When Ba2Mo2NO5 (P4/mmm) is calculated with GGA-PBEsol, the lowest zone-center optical phonon frequency (negative if imaginary) is 97.99 1/cm.
We ran r²SCAN on Sn4SSe2Te (P4/mmm) and found that its lowest zone-center optical phonon frequency (negative if imaginary) is -107.8 1/cm.
We ran SevenNet-0 (machine-learned potential) on DyNaSSe (R3m) and found that its lowest zone-center optical phonon frequency (negative if imaginary) is 95.71 1/cm.
When Pb3Sn2MgS6 (C2/m) is calculated with GGA-PBEsol, the lowest zone-center optical phonon frequency (negative if imaginary) is 40.05 1/cm.
When Ti2CuTe4 (C2/m) is calculated with GGA-PBEsol, the lowest zone-center optical phonon frequency (negative if imaginary) is 62.82 1/cm.
We ran rev-vdW-DF2 on AsSeCl (P21/m) and found that its lowest zone-center optical phonon frequency (negative if imaginary) is 65.36 1/cm, its E_onset (α = 10 μm⁻¹) is 2.087 eV, its spectral reflectance at 589 nm is 38.47 %, its refractive index at a wavelength of 589 nm is 4.208, its optical extinction coefficient at a wavelength of 589 nm is 0.482 and its refractive index at a wavelength of 193 nm is 0.648.
We ran PET-OMat-S (machine-learned potential) on WTa2HfC3 (R3m) and found that its lowest zone-center optical phonon frequency (negative if imaginary) is 71.37 1/cm.
We ran GGA-PBEsol on Ti6Ge2Ta (P-62m) and found that its lowest zone-center optical phonon frequency (negative if imaginary) is 75.42 1/cm.
When MgLi2Cl2Br2 (Cmmm) is calculated with SevenNet-0+D3(BJ) (machine-learned potential), the lowest zone-center optical phonon frequency (negative if imaginary) is 80.44 1/cm.
When NiCo7 (Fm-3m) is calculated with EAM (force field), the lowest zone-center optical phonon frequency (negative if imaginary) is 127.6 1/cm.
We ran GGA-PBEsol on Ge6O (P-31m) and found that its lowest zone-center optical phonon frequency (negative if imaginary) is -243.4 1/cm.
We ran HSE on α-magnesium pyrovanadate (P21/c) (-3% uniaxial strain parallel to [010]) and found that its lowest zone-center optical phonon frequency (negative if imaginary) is 117.9 1/cm.
When Fe6NbTi5 (Immm) is calculated with SevenNet-l3i5 (machine-learned potential), the lowest zone-center optical phonon frequency (negative if imaginary) is 116.9 1/cm.
We ran PET-OMat-S (machine-learned potential) on Al2AgNi (Fm-3m) and found that its lowest zone-center optical phonon frequency (negative if imaginary) is 116.2 1/cm.
We ran GGA-PBEsol on HgAg3 (Pm-3m) and found that its lowest zone-center optical phonon frequency (negative if imaginary) is 87.69 1/cm.
We ran GGA-PBEsol on GaK2H5 (P4/mmm) and found that its lowest zone-center optical phonon frequency (negative if imaginary) is 91.76 1/cm.